Computed values

We ran transition-state theory on ωB97M-V//r2SCAN+rVV10 on the reaction [C4H7O2]* + Ru(tmm)(CO)3 → [C4H7O2]Ru(tmm)(CO)2* + CO (Ru(tmm)(CO)3 = tricarbonyl(trimethylenemethane)ruthenium) at a full inhibitor layer of butanoic acid (bound by nPrCOOH + NH2* → C4H7O2* + NH3; 4.3 per nm²) on NH2/NH-terminated amorphous Si3N4 (4.3 NH2/nm², 4.3 NH/nm²) (lateral cell area 1.16 nm², under 10 Pa of gas) (remark: not checked against measurements; its edge-sharing tetrahedra may be unusually reactive; one patch of a glass that a learned potential made; the slab has a lower form; with estimated vibrations) and found that its Arrhenius activation energy of the reaction from the adsorbed state (250 °C) is 2.03 eV, its log10 of the rate constant of the reaction from the adsorbed state in s⁻¹ (250 °C) is -6.1, its log10 of the reverse rate constant in s⁻¹ (250 °C) is 11.5 and its log10 of the reaction probability per collision (250 °C) is -18.8. We ran transition-state theory on r2SCAN+rVV10 on the reaction O-H* + Ru(tmm)(CO)3 → O-Ru(CO)3(tmm·H)* (Ru(tmm)(CO)3 = tricarbonyl(trimethylenemethane)ruthenium) at a full inhibitor layer of 1,2,4-triazole (bound by triazole + OH* → C2H2N3* + H2O; 3.4 per nm²), less one molecule per cell, on a-SiO2 with a surface OH coverage of 4.1 per nm² (lateral cell area 1.45 nm², under 10 Pa of gas) (remark: not checked against measurements; one patch of a glass that a learned potential made; the slab has a lower form; with estimated vibrations) and found that its Arrhenius activation energy of the reaction from the adsorbed state (250 °C) is 1.45 eV, its log10 of the prefactor of the reaction from the adsorbed state in s⁻¹ (250 °C) is 12.8, its log10 of the rate constant of the reaction from the adsorbed state in s⁻¹ (250 °C) is -1.2, its log10 of the reverse rate constant in s⁻¹ (250 °C) is 2.4 and its log10 of the forward rate per site in s⁻¹, ignoring the reverse reaction (250 °C) is -9.3. When the reaction Cl* + PH3 → PH2* + HCl on Si(100)-(2×1) with Cl-Si-Si-Cl surface dimers (one Cl per dimer atom) (lateral cell area 1.18 nm², under 10 Pa of gas) is calculated with transition-state theory on rev-vdW-DF2//r2SCAN+rVV10 (remark: this method missed its lab check on sticking probabilities), the Arrhenius activation energy of the reaction from the adsorbed state (250 °C) is 0.84 eV, the log10 of the rate constant of the reaction from the adsorbed state in s⁻¹ (250 °C) is 1.9, the log10 of the reverse rate constant in s⁻¹ (250 °C) is 12.3 and the log10 of the reaction probability per collision (250 °C) is -11.2. We ran transition-state theory on optB88-vdW//r2SCAN+rVV10 on the reaction O-H* + MoOCl4 → O-MoOCl3* + HCl at a full inhibitor layer of (dimethylamino)trimethylsilane (bound by SiMe3(NMe2) + H* → SiC3H9* + C2H7N; 2.7 per nm²) on amorphous Al2O3 with 7.2 OH per nm² (1.11 nm² cell, gas at 10 Pa) (remark: not checked against measurements; one patch of a glass that a learned potential made; the slab has a lower form; with estimated vibrations) and found that its Arrhenius activation energy of the reaction from the adsorbed state (400 °C) is 1.26 eV, its log10 of the rate constant of the reaction from the adsorbed state in s⁻¹ (400 °C) is 3.0, its log10 of the reverse rate constant in s⁻¹ (400 °C) is 11.0 and its log10 of the reaction probability per collision (400 °C) is -7.8. We ran transition-state theory on HSE06-D3(BJ)//r2SCAN+rVV10 on the reaction O-H* + HfCp2Cl2 → O-Hf(C5H5)2Cl* + HCl (HfCp2Cl2 = dichlorobis(cyclopentadienyl)hafnium) at a full inhibitor layer of bis(dimethylamino)dimethylsilane (bound by SiMe2(NMe2)2 + H* → SiC4H12N* + C2H7N; 1.7 per nm²), less one molecule per cell, on amorphous HfO2 with 6.7 OH per nm² (1.19 nm² cell, gas at 10 Pa) (remark: not checked against measurements; from a constrained structure, not a true saddle; one patch of a glass that a learned potential made; with estimated vibrations) and found that its Arrhenius activation energy of the reaction from the adsorbed state (250 °C) is 1.46 eV, its log10 of the rate constant of the reaction from the adsorbed state in s⁻¹ (250 °C) is -0.6 and its log10 of the reaction probability per collision (250 °C) is -3.9. We ran transition-state theory on optB88-vdW//r2SCAN+rVV10 on the reaction HfCl4 → HfCl3* + Cl* at a full inhibitor layer of 2,2,6,6-tetramethyl-3,5-heptanedione (enol) (bound by Hthd → C11H19O2* + ½ H2; 1.3 per nm²) on bare tungsten(110) (lateral cell area 1.48 nm², under 10 Pa of gas) (remark: not checked against measurements; from a constrained structure, not a true saddle; the top may be a constrained point on the way into the layer; with estimated vibrations) and found that its Arrhenius activation energy of the reaction from the adsorbed state (250 °C) is 0.87 eV, its log10 of the rate constant of the reaction from the adsorbed state in s⁻¹ (250 °C) is 3.8, its log10 of the reverse rate constant in s⁻¹ (250 °C) is 1.1 and its log10 of the reaction probability per collision (250 °C) is -8.4. We ran transition-state theory on r2SCAN+rVV10 on the reaction [C5H7O2]* + HfCpCl3 → Cl* + [C5H7O2]Hf(C5H5)Cl2* (HfCpCl3 = trichloro(cyclopentadienyl)hafnium) at a full inhibitor layer of acetylacetone (enol) (bound by Hacac → C5H7O2* + ½ H2; 2.7 per nm²) on bare Cu(111) (1.48 nm² cell, gas at 10 Pa) (remark: not checked against measurements; from a constrained structure, not a true saddle; the top may be a constrained point on the way into the layer; with estimated vibrations) and found that its Arrhenius activation energy of the reaction from the adsorbed state (250 °C) is 0.93 eV, its log10 of the prefactor of the reaction from the adsorbed state in s⁻¹ (250 °C) is 12.5, its log10 of the rate constant of the reaction from the adsorbed state in s⁻¹ (250 °C) is 3.6 and its log10 of the reaction probability per collision (250 °C) is -6.2. When the reaction Ru(tmm)(CO)3 → Ru(tmm)(CO)2* + CO* (Ru(tmm)(CO)3 = tricarbonyl(trimethylenemethane)ruthenium) at a full inhibitor layer of iodoethane (bound by EtI → C2H4* + I* + ½ H2; 2.5 per nm²) on bare Ru(0001) (1.57 nm² cell, gas at 10 Pa) is calculated with transition-state theory on optB88-vdW//r2SCAN+rVV10 (remark: not checked against measurements; from a constrained structure, not a true saddle; the inhibitors move aside, over an unknown barrier; the top may be a constrained point on the way into the layer; with estimated vibrations), the Arrhenius activation energy of the reaction from the adsorbed state (250 °C) is 1.11 eV, the log10 of the rate constant of the reaction from the adsorbed state in s⁻¹ (250 °C) is 2.1, the log10 of the reverse rate constant in s⁻¹ (250 °C) is 0.3 and the log10 of the reaction probability per collision (250 °C) is -10.0. When the reaction MoOF4 → MoOF3* + F* at a full inhibitor layer of acetylacetone (enol) (bound by Hacac → C5H7O2* + ½ H2; 3.4 per nm²), less one molecule per cell, on bare (100) face of TiN (lateral cell area 1.78 nm², under 10 Pa of gas) is calculated with transition-state theory on rev-vdW-DF2//r2SCAN+rVV10 (remark: not checked against measurements; with estimated vibrations), the Arrhenius activation energy of the reaction from the adsorbed state (400 °C) is 0.19 eV, the log10 of the rate constant of the reaction from the adsorbed state in s⁻¹ (400 °C) is 11.8 and the log10 of the reverse rate constant in s⁻¹ (400 °C) is -1.2. We ran transition-state theory on r2SCAN+rVV10 on the reaction HfI4 → HfI3* + I* on bare cobalt(0001) (lateral cell area 0.84 nm², under 10 Pa of gas) (remark: this method missed its lab check on sticking probabilities) and found that its Arrhenius activation energy of the reaction from the adsorbed state (250 °C) is 0.36 eV, its log10 of the prefactor of the reaction from the adsorbed state in s⁻¹ (250 °C) is 12.1, its log10 of the rate constant of the reaction from the adsorbed state in s⁻¹ (250 °C) is 8.7, its log10 of the reverse rate constant in s⁻¹ (250 °C) is 9.7 and its log10 of the forward rate per site in s⁻¹, ignoring the reverse reaction (250 °C) is 3.9. We ran transition-state theory on rev-vdW-DF2//r2SCAN+rVV10 on the reaction Hhfac → C5HF6O2* + H* (by C-H scission; Hhfac = hexafluoroacetylacetone (enol)) on bare Mo(110) (1.12 nm² cell, gas at 10 Pa) (remark: this method missed its lab check on sticking probabilities) and found that its Arrhenius activation energy of the reaction from the adsorbed state (250 °C) is 0.50 eV, its log10 of the rate constant of the reaction from the adsorbed state in s⁻¹ (250 °C) is 8.7, its log10 of the reverse rate constant in s⁻¹ (250 °C) is 4.5 and its log10 of the reaction probability per collision (250 °C) is 0.0.